Calculated properties

magnetoplumbite (lead hexaferrite)
functional: r²SCAN+D4
lattice parameter a: 5.878 angstrom
c: 22.921 angstrom
expt.: a = 5.877, c = 23.02 Å (M-type hexagonal ferrite)